DFT results

| Crystal | Space group | System | Theory | Remark | Result |
|---|---|---|---|---|---|
| orthorhombic nickel monosilicide | No. 62 | B_i center | RPBE | not checked against measurements | formation energy relative to the most stable B site in the extreme Ni-rich limit, where a native defect has zero formation energy 1.66 eV; formation energy relative to the most stable B site in the extreme Si-rich limit, where a native defect has zero formation energy 0.94 eV; ΔE_f relative to the most stable B site (midpoint chemical potentials) 0.72 eV |
| cubic tantalum | No. 229 | B_Ta center | RPBE | not checked against measurements | relative formation energy of B (most stable site = 0) 1.89 eV |